Simulation summary

Q: What does r2SCAN give for ordered PbSe0.6Te0.4 (C2/m, No. 12) (under biaxial strain of -2.4% in the (0001) plane, other dimensions fixed)?
A: The mean NN distance is 3.095 Å, the distance from tellurium to the closest atom in its first coordination shell is 3.190 Å and the longest center-to-vertex distance in the Te coordination polyhedron is 3.194 Å.

Q: What does PBE+D3(BJ) give for AuGaSSe (P3m1, No. 156) (in the unit cell of AuAlSSe)?
A: The mean NN distance is 2.371 Å.